First-principles data

Task: estimate the PBEsol result for the (110) surface of CsUAuTe3 (space group Cmcm) (12.5 Å film).
Answer: total magnetic moment per atom 0.33 Bohr magnetons per atom

Q: What does r²SCAN give for tetragonal Rb2IrClBr5 (space group I4mm)?
A: The total magnetic moment per atom is 0.11 Bohr magnetons per atom.

Q: What does r²SCAN+rVV10 give for orthorhombic Fe4Pd2Pt3 (space group Fmm2) (remark: doubtful: the cells may differ in a second way, such as a distortion that only some of them made, so their differences needn't come from the stated change)?
A: The total magnetic moment per atom is 1.62 Bohr magnetons per atom.

Q: What does r²SCAN give for In2Ga2ZnCuO8 (space group Pm)?
A: The total magnetic moment per atom is 0.07 Bohr magnetons per atom.

Task: estimate the optB86b-vdW result for trigonal BaIrPtO6 (space group P312).
Answer: total magnetic moment per atom 0.29 Bohr magnetons per atom

Q: What does HSE06 give for a tetragonal Zr3Mn2Au(110) slab (space group P4/mmm) (6.7 Å thick film)?
A: The total magnetic moment per atom is 0.61 Bohr magnetons per atom.

Q: What does vdW-DF give for a monoclinic K2RuBr6(001) slab (space group C2/m) (11.8 Å thick film)?
A: The total magnetic moment per atom is 0.22 Bohr magnetons per atom.

Q: What does PBEsol give for the (110) surface of Fe2Pt3Ni (space group P4/mmm) (5.7 Å film)?
A: The total magnetic moment per atom is 1.35 Bohr magnetons per atom.

Task: estimate the LDA result for a 2D form of monoclinic VPtS2Se2 (space group C2/m) (1 layer thick).
Answer: total magnetic moment per atom 0.06 Bohr magnetons per atom

Q: What does PBEsol give for a tetragonal YMnSiN(100) slab (space group P4/nmm) (5.4 Å thick film)?
A: The total magnetic moment per atom is 0.50 Bohr magnetons per atom.

Q: What does HSE06 give for the (100) surface of CoIn2 (space group Fddd) (3.9 Å film)?
A: The total magnetic moment per atom is 0.61 Bohr magnetons per atom.

Task: estimate the r²SCAN+rVV10 result for tetragonal Pb2FeTaO6 (space group I4/m) (remark: not the ground state).
Answer: total magnetic moment per atom 0.50 Bohr magnetons per atom